Computed values

We ran PBEsol on HSE06 geometries on a La–N defect pair (LaHf–NO) in monoclinic HfO$_{2}$ (charge -1, spin 1/2, on the O site with 4 Hf at a mean 2.20 Å, about C1 symmetry, nucleus: O with 3 Hf at 2.05 to 2.15 Å, 2.79 Å from the atom with the most spin) (remark: this charge is never the stable one) and found that its isotropic ¹⁷O hyperfine constant A$_{iso}$ is -6.72 MHz, its anisotropic ¹⁷O hyperfine coupling constant b (A∥ = a + 2b) is -6.95 MHz, its ¹⁷O quadrupolar coupling constant C$_{Q}$ is -0.52 MHz and its spin density integrated over the atom's Voronoi cell is 0.044 electrons.

We ran r²SCAN on HSE06 geometries on a Cr atom occupying a Hf lattice site (CrHf) in ordered Hf$_{0.5}$Zr$_{0.5}$O$_{2}$ (space group #7) (polar orthorhombic phase, Hf and Zr in alternate (001) planes, charge -1, spin 3/2, about C1 symmetry, nucleus: O with 1 Cr at 2.05 Å, 1 Zr at 2.12 Å and 1 Hf at 2.13 Å, 2.05 Å from the atom with the most spin) (remark: in a test radical the isotropic part was over 25% off the all-electron value) and found that its isotropic ¹⁷O hyperfine constant A$_{iso}$ is 1.07 MHz and its anisotropic ¹⁷O hyperfine coupling constant b (A∥ = a + 2b) is 1.21 MHz.

We ran PBEsol on HSE06 geometries on a Ge–Si defect pair (GeAl–SiAl) in α-Al$_{2}$O$_{3}$ (charge -1, spin 1/2, about C3 symmetry, nucleus: O with 4 Al at 1.87 to 1.99 Å, 2.81 Å from the atom with the most spin, mean of 3 alike) (remark: this charge is never the stable one) and found that its isotropic ¹⁷O hyperfine constant A$_{iso}$ is -60.6 MHz, its anisotropic ¹⁷O hyperfine coupling constant b (A∥ = a + 2b) is -5.62 MHz, its ¹⁷O quadrupolar coupling constant C$_{Q}$ is 2.25 MHz and its spin density integrated over the atom's Voronoi cell is 0.054 electrons.

When a Fe atom occupying a Zr lattice site (FeZr) in monoclinic ZrO$_{2}$ (charge -2, spin 2, about C1 symmetry, nucleus: O with 2 Zr at 1.96 to 2.07 Å and 1 Fe at 2.09 Å, 2.09 Å from the atom with the most spin) is calculated with HSE06 hybrid DFT, the isotropic ¹⁷O hyperfine constant A$_{iso}$ is -10.6 MHz, the anisotropic ¹⁷O hyperfine coupling constant b (A∥ = a + 2b) is -1.73 MHz, the ¹⁷O quadrupolar coupling constant C$_{Q}$ is 0.38 MHz, the electric field gradient asymmetry parameter is 0.32, the spin density integrated over the atom's Voronoi cell is 0.037 electrons and the s contribution to the site's PAW-sphere spin magnetisation is 0.005 electrons.

We ran HSE06 hybrid DFT on a Ga–Sc defect pair (GaMg–ScMg) in MgO (magnesium oxide) (space group #225) (charge -1, spin 1/2, about C2v symmetry, nucleus: O with 5 Mg at 2.04 to 2.15 Å and 1 Ga at 2.19 Å, 4.54 Å from the atom with the most spin, mean of 2 alike) and found that its isotropic ¹⁷O hyperfine constant A$_{iso}$ is 10.9 MHz, its anisotropic ¹⁷O hyperfine coupling constant b (A∥ = a + 2b) is 1.00 MHz, its ¹⁷O quadrupolar coupling constant C$_{Q}$ is -0.68 MHz, its electric field gradient asymmetry parameter is 0.06, its spin density integrated over the atom's Voronoi cell is -0.007 electrons and its s contribution to the site's PAW-sphere spin magnetisation is -0.001 electrons.

We ran r²SCAN on HSE06 geometries on S on O's site next to interstitial Na in alpha-quartz SiO2 (space group P3221) (charge 0, spin 1/2, about C1 symmetry, nucleus: O with 2 Si at 1.59 to 1.73 Å and 1 Na at 2.48 Å, 1.73 Å from the atom with the most spin) (remark: in a test radical the isotropic part was over 25% off the all-electron value) and found that its isotropic ¹⁷O hyperfine constant A$_{iso}$ is -119 MHz and its anisotropic ¹⁷O hyperfine coupling constant b (A∥ = a + 2b) is -18.2 MHz.

When a Hf–H defect pair ($\mathrm{Hf_{Ge}}$–$\mathrm{H_{i}}$) in quartz-type GeO$_{2}$ (charge 0, spin 1/2, about C1 symmetry, nucleus: O with 2 Ge at 1.73 to 1.80 Å, 1.8 Å from the atom with the most spin) is calculated with PBEsol on HSE06 geometries (remark: this charge is never the stable one), the isotropic ¹⁷O hyperfine constant A$_{iso}$ is -88.8 MHz, the anisotropic ¹⁷O hyperfine coupling constant b (A∥ = a + 2b) is -22.9 MHz, the ¹⁷O quadrupolar coupling constant C$_{Q}$ is -6.55 MHz and the spin density integrated over the atom's Voronoi cell is 0.148 electrons.

When N on O's site next to Si on La's site in hexagonal La2O3 (space group P-3m1) (charge +3, spin 1/2, on the O site with 4 La at a mean 2.39 Å, about C1 symmetry, nucleus: O with 5 La at 2.41 to 2.99 Å, 3.13 Å from the atom with the most spin) is calculated with PBEsol on HSE06 geometries, the isotropic ¹⁷O hyperfine constant A$_{iso}$ is -5.46 MHz, the anisotropic ¹⁷O hyperfine coupling constant b (A∥ = a + 2b) is -6.19 MHz, the ¹⁷O quadrupolar coupling constant C$_{Q}$ is 0.89 MHz and the spin density integrated over the atom's Voronoi cell is 0.041 electrons.

We ran r²SCAN on HSE06 geometries on technetium replacing zinc in O1 Zn1 (charge +1, spin 2, about Cs symmetry, nucleus: O with 3 Zn at 2.02 to 2.04 Å and 1 Tc at 2.05 Å, 2.05 Å from the atom with the most spin) (remark: in a test radical the isotropic part was over 25% off the all-electron value) and found that its isotropic ¹⁷O hyperfine constant A$_{iso}$ is -3.76 MHz and its anisotropic ¹⁷O hyperfine coupling constant b (A∥ = a + 2b) is 2.10 MHz.